Calculations on an S atom (in F4S; bonded to 4 F) of reacted SF6 (split into F4S (on La) and 2 × F (on La)) on La2O3(0001) (hexagonal phase, clean surface) (θ = 0.83 nm⁻²) with r2SCAN+rVV10 (remark: other products may be lower) yield a d_min(S–F) of 1.58 Å, a longest S–F bond of 1.85 Å and a vertical offset Δz from the highest non-H atom of the pre-adsorption surface of 2.7 Å.